Calculations on Li2RuSi3 (P6_3/mmc) (spin-orbit: if heavy) with DFT (r2SCAN) yield a logarithmic average phonon frequency ω_log of 18.6 meV, a clean-limit λL (r2SCAN, SOC-corrected where applicable) of 68 nm, a clean-limit coherence length (r2SCAN, with any SOC correction) of 10 nm, a r2SCAN pairing gap variation over the Fermi surface, with spin-orbit correction if any of 36 % and a λ⟨ω²⟩ (r2SCAN, with any SOC correction) of 711 meV².